According to r2SCAN+rVV10, Sn<sub>4</sub>SbTe<sub>2</sub>Se (space group No. 10) has a ρ × λ (worst axis) of 22.3 ×10⁻¹⁶ Ω m². At the r2SCAN meta-GGA level, Sc3Pt4Ga4 (space group Immm) shows a ρ × λ (worst axis) of 24.2 ×10⁻¹⁶ Ω m².